Computed values

CuIr₄La₂As₃ [P4̄m2], neutral As self-interstitial, pure-element reservoirs, 30-atom supercell | r2SCAN | defect formation enthalpy ΔH_f 2.80 eV